| compound | theory | abs(ε_barrier) [%] |
|---|---|---|
| cation-first junction between AlSb and underlying Ga₂AsSb held at +0% strain | DFT-PBEsol | 4.42 |
| cation-first junction between Al₄AsSb₃ and underlying GaSb held at +0.9% strain | DFT-PBEsol | 2.15 |
| cation-first junction between CdS and underlying InAs held at +0.8% strain | DFT-PBEsol | 5.35 |
| Ga3InAs3Sb on Ge at +1% strain, cation first | DFT-PBEsol | 2.50 |
| cation-first junction between GaInAs₂ and underlying InAs held at −0.5% strain | DFT-PBEsol | 3.12 |
| cation-first junction between InP and underlying InAs held at +0.25% strain | DFT-PBEsol | 3.81 |
| cation-first junction between Al₂AsSb and underlying GaIn₃As₄ held at −1% strain | DFT-PBEsol | 0.0667 |
| GaAs/Si with a cation-terminated interface at +1% strain | DFT-PBEsol | 3.03 |
| Cd4STe3 on GaSb at +0% strain, cation first | DFT-PBEsol | 3.34 |
| cation-first junction between AlSb and underlying GaSb held at +1.45% strain | DFT-PBEsol | 0.692 |
| cation-first junction between AlGaIn₂As₄ and underlying AlGaAsSb held at +0.7% strain | DFT-PBEsol | 1.11 |
| AlGa3P4 on SiGe at −2% strain, cation first | DFT-PBEsol | 0.0476 |